Simulation summary

Within r2SCAN, ZnSiAsP (010) (Cc) (SiP-terminated, with ZnAs beneath) is found to have a calculated surface band gap of 0.84 eV.
Within r2SCAN+rVV10, Y2AgAuS4 (11-20) (P-6m2) (Y2AgAuS4-terminated, with Y2AgAuS4 beneath) is found to have an E_surf of 0.72 J/m².
Within r2SCAN, the (1110) surface of CdZn4Se5 (I-4m2) (ending in CdZn4Se5 over CdZn4Se5) is found to have an average surface stress (fxx + fyy)/2 (positive in tension) of 0.3 N/m.
Within HSE06, ordered GaAs0.875P0.125 (100) (F-43m) (terminated by half a layer of Ga, with As3P beneath, from the bulk band edges) is found to have an electron affinity χ of 3.48 eV.
Sr6Zn2N (001) (P2_1/c) (terminated by half a layer of Sr, with 2 Sr beneath) was studied in r2SCAN, where its workfunction equals 2.66 eV.
Within HSE06, MnPt3O8 (R-3m) is found to have a calculated bandgap in the monolayer limit of 2.97 eV.
Within r2SCAN, a neutral vacancy on the O sublattice (V_O) in orthorhombic calcium metatantalate (8d (0.02, 0.54, 0.27), O-rich chemical potentials) is found to have a ΔEf of 6.51 eV.
Within r2SCAN with HSE06 band edges, antisite Ca on the Al sublattice (Ca_Al) in tricalcium aluminate (I4/mmm) (remark: further charges may be stable) is found to have a number of unpaired electrons in the 0 charge state of 1 and a number of unpaired electrons in the -1 charge state of 0.00.